Calculated properties

As measured, unstrained Fe3Ga (Fm-3m) has an ordered moment of 1.5 μB (for Fe, 298 K, site A). Calculations on L12 Fe3Ga (Pm-3m) (+2% uniaxial strain along [110], other dimensions held) with DFT (PBEsol) yield an electronic density of states near the Fermi level (within about 0.2 eV) of 0.472 states/eV per atom, an avg. Fermi velocity vF of 2.797 10⁵ m/s, a spin polarization near the Fermi level of -35.36 %, a largest single-site spin moment (m_max) of 2.397 μB, an energy relative to the unstrained structure of 4.060 meV atom⁻¹ and a uniaxial stress (tension positive) of 6.157 GPa.

With SCAN+rVV10, we obtain for orthorhombic SrAg₂GeS₄ (Pmn2₁, #31) ((100) biaxial strain, ε = +1.5%) a calculated direct band gap of 1.851 eV.